Computed values

TiV2Ru (F-43m), at 6 GPa; mBEEF; DOS within ~0.2 eV of EF: 1.103 states/eV per atom; average Fermi velocity: 3.950 10⁵ m/s
Sb₂S₂Se (#166), (0001) in-plane biaxial strain of -0.75%; HSE06+D3; lowest optical phonon frequency at Γ (imaginary shown as negative): 55.76 1/cm
Li2AuGa (F-43m); optB86b-vdW; DOS within ~0.2 eV of EF: 0.300 states/eV per atom; average Fermi velocity: 10.21 10⁵ m/s
ordered Cs₀.₅Rb₀.₅AuTeSe₂ (#5), uniaxial strain ε = -0.5% along [100]; GGA-PBEsol (remark: doubtful); ε∞ (isotropic average): 10.27; static refractive index n(0) averaged over directions: 3.205
ordered Sn₀.₇₅Si₀.₂₅S₂ (#81); r2SCAN meta-GGA (remark: doubtful); hole effective mass mh* harmonically averaged over directions: 1.919 m_0
SiSn (P63mc), +2% biaxial strain in the (0001) plane; HSE06 hybrid DFT; calculated band gap Eg: 0.52 eV
PtRhB2 (I-4m2); OFR2; E_form: -0.10 eV atom⁻¹
Na₂SnCd₂Te₄ (#12); HSE06 hybrid DFT; average volume per atom: 32.7 Å^3/atom
ordered Ti₂Mo₀.₅W₀.₅C₂ (#6), (001) in-plane biaxial strain of -0.75%; HSE06 hybrid DFT; calculated band gap Eg: 0.00 eV
Sr₃MgN (#221); HSE06 hybrid DFT; average volume per atom: 30.8 Å^3/atom
ordered Mg₀.₅Hg₀.₅S (#160); GGA-PBEsol; hole effective mass mh* harmonically averaged over directions: 0.265 m_0; polycrystalline shear modulus in the Voigt-Reuss-Hill approximation: 16.51 GPa; Hill Young's modulus EH: 45.29 GPa; single-crystal elastic constant C11: 88.89 GPa; single-crystal elastic constant C12: 49.77 GPa
Sb₃GaSe₃STe₂ (#8); rVV10; average volume per atom: 29.4 Å^3/atom
CrS (P63/mmc); r²SCAN+rVV10 (remark: not the ground state; doubtful); average Fermi velocity: 2.941 10⁵ m/s
ScIn2Ga2N5 (Imm2); BEEF-vdW; conduction-band effective mass: 0.14 m_0
SrAg2PbS4 (I-42m); r2SCAN meta-GGA; DOS within ~0.2 eV of EF: 0.558 states/eV per atom
NbRuBi (#216); GGA-PBEsol (remark: without LO-TO splitting); top zone-centre optical mode: 212 1/cm
AgAsO₃ (#12); HSE06 hybrid DFT (remark: doubtful); hole effective mass mh* harmonically averaged over directions: 1.071 m_0
As₄Se₅ (#11), 3 GPa; r²SCAN+D3(BJ); average volume per atom: 24.6 Å^3/atom
YAuInAl4 (P4/mmm); GGA-PBEsol; K0: 83 GPa
ordered Ga₀.₄Al₀.₆N (#44); GGA-PBEsol; hole effective mass mh* harmonically averaged over directions: 0.798 m_0; polycrystalline shear modulus in the Voigt-Reuss-Hill approximation: 113.7 GPa; Hill Young's modulus EH: 286.0 GPa; Poisson's ratio (Voigt–Reuss–Hill average): 0.258; theoretical Vickers hardness (Hv, empirical model): 17.17 GPa
Na₂CdTe₂ (#156); r2SCAN meta-GGA; average volume per atom: 30.7 Å^3/atom
kesterite Cu₂ZnSnSe₄, +1% biaxial strain parallel to (100), zero out-of-plane strain; GGA-PBEsol; strain energy Es: 1.964 meV/atom; mean in-plane stress σ∥ (positive = tensile): 1.359 GPa
ordered TiPtNiIn₀.₅Al₀.₅ (#115), uniaxial strain ε = +1% along [001]; r2SCAN meta-GGA; DOS within ~0.2 eV of EF: 0.771 states/eV per atom
Na₂LiTlI₄ (#65), (010) in-plane biaxial strain of -1%; r2SCAN meta-GGA; unit cell dimension a: 9.249 angstrom; lattice constant b: 13.13 angstrom; unit-cell parameter c: 4.497 angstrom; density: 4.653 g/cm³; mean NN distance: 3.150 angstrom; minimum first-shell distance around Tl: 3.432 angstrom
L10 NiFe (P4/mmm), +0.5% biaxial strain in the (110) plane; LDA+SOC; DOS within ~0.2 eV of EF: 0.732 states/eV per atom; maximum site-projected spin moment: 2.511 μB; maximum magnitude of the site-projected orbital moment: 0.057 μB [observed: unstrained Fe0.5Ni0.5 (alloy, Fm-3m): ordered moment 2.6 μB (for Fe, neutron diffraction and magnetometry)]
MgO (#87); AFQMC; E_coh: 4.977 eV atom⁻¹ [observed: MgO (Fm-3m): cohesive energy 1000 kJ/mol, or 5.182 eV per atom]
ordered MoTa₀.₅Nb₀.₅C₂ (#25); HSE06 hybrid DFT; E_form: -0.26 eV atom⁻¹
ScAg₂Sb (#123); GGA-PBEsol; average volume per atom: 19.4 Å^3/atom
beta-Bi₂Ti₄O₁₁; HSE06 hybrid DFT; mean separation ⟨d⟩ between bismuth and its 5 closest neighbors: 2.345 angstrom
Mg3HgZn4Te8 (P3m1); r²SCAN+rVV10 (remark: doubtful: it includes the strain energy of another functional's geometry); E_form: -0.64 eV atom⁻¹
CsVAs₂ (#227); PBEsol+DMFT; maximum long-time d-shell magnetic moment in the paramagnetic phase: 0.268 μB; largest instantaneous d-electron local moment: 1.859 μB; quasi-particle mass in units of the bare band mass: 1.284
Y₃FeSb (#221); HSEsol; K0: 59 GPa